Compound; Space group; Method; Remark; Result
Bi3AsSe3; P21/m; r2SCAN+SOC; The undoped crystal's own electrons and holes change the coefficient by 10 μV/K or more up to 10¹⁹ per cm³ at 300 K, up to 10²⁰ at 600 K and up to 10²⁰ at 900 K, and the second set's often at heavier doping and lower temperature too. Those values, of which some even have their sign reversed, hang on the gap, and on giving electrons and holes the same relaxation time. r2SCAN usually makes a gap too narrow. HSE06 gives these bands a gap of 0.04 eV; Seebeck coeff. (intrinsic, 3rd most conductive direction, 600 K) 101 μV K⁻¹
rhombohedral Bi2Te3; -; r2SCAN+SOC; The undoped crystal's own electrons and holes change the coefficient by 10 μV/K or more up to 10¹⁹ per cm³ at 300 K, up to 10²⁰ at 600 K and up to 10²⁰ at 900 K, and the second set's often at heavier doping and lower temperature too. Those values hang on the gap, and on giving electrons and holes the same relaxation time. r2SCAN usually makes a gap too narrow. HSE06 gives these bands a gap of 0.09 eV; "intrinsic a-axis thermopower at 300 K 8 μV K⁻¹; intrinsic a-axis thermopower at 900 K -8 μV K⁻¹"
Bi6GeSe10; R-3m; HSE06+SOC; -; thermoelectric power of the undoped crystal parallel to the c axis at 300 K -84 μV K⁻¹
CsNdTe2; R-3m; r2SCAN+SOC; -; intrinsic a-axis thermopower at 600 K 29 μV K⁻¹
Ti3AlC2; P63/mmc; r2SCAN+SOC; The undoped crystal's own electrons and holes change the coefficient by 10 μV/K or more up to 10²¹ per cm³ at 300 K, up to 10²¹ at 600 K and up to 10²¹ at 900 K, and the second set's often at heavier doping and lower temperature too. Those values hang on the overlap, and on giving electrons and holes the same relaxation time. r2SCAN can close a real gap. HSE06 gives these bands no gap; "thermoelectric power of the undoped crystal parallel to the c axis at 300 K -8 μV K⁻¹; thermoelectric power of the undoped crystal parallel to the c axis at 600 K -12 μV K⁻¹; thermoelectric power of the undoped crystal parallel to the c axis at 900 K -17 μV K⁻¹"
In2HfS3; P21/m; r2SCAN+SOC; The undoped crystal's own electrons and holes change the coefficient by 10 μV/K or more up to 10¹⁹ per cm³ at 300 K, up to 10²⁰ at 600 K and up to 10²⁰ at 900 K, and the second set's often at heavier doping and lower temperature too. Those values, of which some even have their sign reversed, hang on the gap, and on giving electrons and holes the same relaxation time. r2SCAN usually makes a gap too narrow. HSE06 gives these bands a gap of 0.11 eV; intrinsic thermopower at 300 K -3 μV K⁻¹
MgSb2Te4; R-3m; r2SCAN+SOC; The undoped crystal's own electrons and holes change the coefficient by 10 μV/K or more up to 10¹⁸ per cm³ at 600 K and up to 10¹⁹ at 900 K, and the second set's often at heavier doping and lower temperature too. Those values, of which some even have their sign reversed, hang on the gap, and on giving electrons and holes the same relaxation time. r2SCAN usually makes a gap too narrow. HSE06 gives these bands a gap of 0.48 eV; thermoelectric power of the undoped crystal parallel to the c axis at 600 K 36 μV K⁻¹
Ba2Ca2Sb2S; I4/mmm; r2SCAN+SOC; The undoped crystal's own electrons and holes change the coefficient by 10 μV/K or more up to 10¹⁸ per cm³ at 900 K, and the second set's often at heavier doping and lower temperature too. Those values hang on the gap, and on giving electrons and holes the same relaxation time. r2SCAN usually makes a gap too narrow. HSE06 gives these bands a gap of 0.88 eV; "intrinsic thermopower at 300 K -85 μV K⁻¹; intrinsic thermopower at 600 K -113 μV K⁻¹"
MgCd4Te5; I-4m2; r2SCAN+SOC; -; intrinsic thermopower at 600 K -742 μV K⁻¹
CuMg14AlO16; Pmmm; r2SCAN+SOC; The undoped crystal's own electrons and holes change the coefficient by 10 μV/K or more up to 10¹⁸ per cm³ at 900 K, and the second set's often at heavier doping and lower temperature too. Those values hang on the gap, and on giving electrons and holes the same relaxation time. r2SCAN usually makes a gap too narrow. HSE06 gives these bands a gap of 2.64 eV; intrinsic thermopower at 600 K -863 μV K⁻¹
Cu2HfSe3; C2/m; r2SCAN+SOC; The undoped crystal's own electrons and holes change the coefficient by 10 μV/K or more up to 10¹⁸ per cm³ at 600 K and up to 10¹⁹ at 900 K, and the second set's often at heavier doping and lower temperature too. Those values, of which some even have their sign reversed, hang on the gap, and on giving electrons and holes the same relaxation time. r2SCAN usually makes a gap too narrow; "Seebeck coefficient along the maximum-conductivity direction at zero doping and T = 300 K 72 μV K⁻¹; 300 K undoped thermopower along the axis of second-highest σ -560 μV K⁻¹"
BiInS2; C2/c; r2SCAN+SOC; The undoped crystal's own electrons and holes change the coefficient by 10 μV/K or more up to 10²¹ per cm³ at 300 K, up to 10²¹ at 600 K and up to 10²¹ at 900 K, and the second set's often at heavier doping and lower temperature too. Those values, of which some even have their sign reversed, hang on the overlap, and on giving electrons and holes the same relaxation time. r2SCAN can close a real gap. HSE06 gives these bands no gap; Seebeck coefficient along the maximum-conductivity direction at zero doping and T = 900 K -4 μV K⁻¹
Ge3TeSe2; P21/m; HSE06+SOC; -; 900 K undoped thermopower along the axis of second-highest σ -114 μV K⁻¹
Zr2NiP2; P63/mmc; HSE06+SOC; -; thermoelectric power of the undoped crystal parallel to the c axis at 300 K -7 μV K⁻¹
NiHf2S4; Cm; HSE06+SOC; -; "intrinsic thermopower at 600 K -64 μV K⁻¹; intrinsic thermopower at 900 K -61 μV K⁻¹"
HfSiSe; P4/nmm; r2SCAN+SOC; The undoped crystal's own electrons and holes change the coefficient by 10 μV/K or more up to 10²¹ per cm³ at 300 K, up to 10²¹ at 600 K and up to 10²¹ at 900 K, and the second set's often at heavier doping and lower temperature too. Those values, of which some even have their sign reversed, hang on the overlap, and on giving electrons and holes the same relaxation time. r2SCAN can close a real gap. HSE06 gives these bands no gap; intrinsic a-axis thermopower at 300 K -2 μV K⁻¹